Computed values

PBE+D3(BJ) predicts that an Al substitutional on Mo (next to 6 Se) in ordered MoSe1.5Te0.5 (P3m1) (1 of 8 replaced) has a lattice constant a of 3.374 Å, a c-axis length of 12.78 Å, an average bond length at the dopant site (6 nearest neighbors) of 2.550 Å and a ΔV_atom/V_atom of 1.176 %.